First-principles data

Q: What does DFT-PBEsol give for As1 Ga1 H1 Rb1 (P3m1, No. 156)?
A: The bulk elastic modulus is 34 GPa.

Q: What does DFT (r2SCAN) give for Au1 Cu1 Ga1 In1 Se4 (I-4, No. 82)?
A: The bulk elastic modulus is 64 GPa.